the reaction H2* + F* → HF* + H* on Rh(111) precovered with 11.9 F per nm², 1.01 nm² cell / rev-vdW-DF2 (remark: this method missed its lab check on clean surfaces' barriers; it binds differently on the clean surface) / energy of the transition state less that on the clean surface, both relative to the gas 1.58 eV
reaction Ru(Me-amd)2(CO)2* → Ru(Me-amd)2(CO)* + CO* on Ru(0001) precovered with 1.3 Me-amd per nm², 1.59 nm² cell, Me-amd: N,N'-dimethylacetamidinate / RPBE//rev-vdW-DF2 (remark: the search may have missed a lower arrangement of the layer; the clean surface was searched harder than the layer) / energy of the transition state less that on the clean surface, both relative to the gas 0.60 eV
MoO$_2$Br$_2$* dissociation to MoO$_2$Br* + Br* on CO/Mo(110) with 10.7 CO species/nm², slab cell with a surface area of 1.12 nm² / optB88-vdW//rev-vdW-DF2 (remark: the same calculation in rev-vdW-DF2 missed its lab check on clean surfaces' barriers; the saddle has no imaginary mode on a rigid slab) / energy of the transition state less that on the clean surface, both relative to the gas 4.54 eV
the reaction SiH4* → SiH3* + H* on Si-terminated Mo3Si(110) precovered with 17.7 Si per nm², 1.35 nm² cell / RPBE//rev-vdW-DF2 (remark: the saddle has no imaginary mode on a rigid slab; the search may have missed a lower arrangement of the layer; it binds differently on the clean surface) / energy of the transition state less that on the clean surface, both relative to the gas 1.68 eV
reaction AlH(CH3)2* → AlH(CH3)* + CH3* on Al-terminated θ-CuAl2(001) precovered with 1.1 iPr-amd per nm², 1.83 nm² cell, iPr-amd: N,N'-diisopropylacetamidinate / rev-vdW-DF2 (remark: this method missed its lab check on clean surfaces' barriers; the clean surface's cell may differ in width) / energy of the transition state less that on the clean surface, both relative to the gas 0.01 eV
reaction Ir(CH2CHCHCH2)(Cp)* → Ir(Cp)* + CH2CHCHCH2* on Ir(111) precovered with 7.4 O per nm², slab cell with a surface area of 1.61 nm² / optB88-vdW//rev-vdW-DF2 (remark: the same calculation in rev-vdW-DF2 missed its lab check on clean surfaces' barriers; DFT didn't follow the whole path; the clean surface's value is doubtful; it binds differently on the clean surface) / energy of the transition state less that on the clean surface, both relative to the gas -0.13 eV
surface reaction SiH$_3$Cl(ad) → SiH$_3$(ad) + Cl(ad) on the Si termination of C54-TiSi$_2$(111) in the presence of 15.4 preadsorbed F atoms per nm², slab cell with a surface area of 1.36 nm² / rev-vdW-DF2 (remark: this method missed its lab check on clean surfaces' barriers; the layer has a lower arrangement that the search missed; the barrier may be too high, as the path starts above the reactants' lowest state; the surface itself rearranges; counts from the reactant's rearranged layer; the top may be too high, as its layer is in a higher form than the reactant's; may include a further rebuilding of the surface; it binds differently on the clean surface) / energy of the transition state less that on the clean surface, both relative to the gas 1.70 eV
reaction Ru(tmm)(CO)3* → Ru(CO)3* + tmm* on Al-terminated RuAl(100) precovered with 5.0 C2H5 per nm², 1.61 nm² cell, tmm: trimethylenemethane / optB88-vdW//rev-vdW-DF2 (remark: the same calculation in rev-vdW-DF2 missed its lab check on clean surfaces' barriers; DFT didn't follow the whole path; it binds differently on the clean surface; the clean surface's value is doubtful) / energy of the transition state less that on the clean surface, both relative to the gas 2.56 eV
reaction CoCp(CO)2* → Co(cyclo[CCHCHCHCH])(CO)2* + H* on Co/Si-terminated CoSi(100) precovered with 6.4 Cl per nm², slab cell with a surface area of 1.56 nm² / r2SCAN+rVV10//rev-vdW-DF2 (remark: the same calculation in rev-vdW-DF2 missed its lab check on clean surfaces' barriers; the energy of spin polarization is rev-vdW-DF2's; the slab's lower magnetic state isn't used) / energy of the transition state less that on the clean surface, both relative to the gas 1.63 eV